anatase TiO2 in I41/amd, Bi on Ti's site, charge 0, spin 1/2, about D2d symmetry, nucleus: Ti with 6 O at 1.93 to 1.97 Å, 3.17 Å from the atom with the most spin, mean of 4 alike by DFT-HSE06 (remark: this charge is never the stable one) => isotropic hyperfine parameter a for ⁴⁷Ti 2.28 MHz, ⁴⁷Ti anisotropic hyperfine coupling b (A∥ = a + 2b) 0.32 MHz, nuclear quadrupole coupling constant C<sub>Q</sub> of ⁴⁷Ti 15.4 MHz, asymmetry of the EFG tensor 0.60, integrated spin magnetization in the atom's Voronoi volume 0.012 electrons, spin-up minus spin-down p occupation in the atom's PAW sphere -0.001 electrons